AcAl2CrO6 in C2/c
functional: r²SCAN+U
magnetic Curie temperature: 6.2 K
mean-field transition temperature TMF: 17 K
Curie–Weiss temperature: 17 K
bandwidth of the spin-wave dispersion: 5.9 meV
stiffness constant D in the magnon dispersion E = Dq²: 4.0 meV Å²
exchange stiffness parameter: 0.04 pJ/m

MnAl2WO8 in Cmmm
functional: r²SCAN+U
Vzz(Mn): -6.98 ×10²¹ V/m²
Mn quadrupolar asymmetry parameter ηQ: 0.36
magnitude of the Mn quadrupole coupling constant: 55.7 MHz
highest-frequency Mn NQR line: 16.3 MHz
Vzz(Al): 2.31 ×10²¹ V/m²
Al quadrupolar asymmetry parameter ηQ: 0.41

La2AgZn3Sn4 in P-4m2, 119Sn Mössbauer spectrum
functional: r2SCAN
average isomer shift relative to CaSnO3 or SnO2: 1.94 mm/s

C13H12F3NO2 in P21
functional: r²SCAN+rVV10
V/N: 9.3 Å³/atom

LaIrCuGe2 in I-4m2, Ir-193 Moessbauer spectrometry
functional: r2SCAN
isomer shift (IS) at the Ir site relative to Ir metal: -0.13 mm/s

YMnNiGe2 in I-4m2
functional: r2SCAN
elastic shear modulus: 56.8 GPa
Young's modulus (Y): 146 GPa
transverse contraction ratio: 0.28
crystallographic density Dx: 6.83 g/cm3
modulus of hydrostatic compression: 111 GPa
elastic anisotropy (universal index): 0.05

Hf4NbC5 in I4/m
functional: r2SCAN
average Hf Bader charge: 2.06 e
average Nb Bader charge: 1.91 e
average C Bader charge: -2.03 e

Mg4Ir7P6 in Im-3m
functional: r2SCAN
nearest-neighbour bond length d(Ir–P): 2.43 angstrom
nearest-neighbour bond length d(Mg–Ir): 2.79 angstrom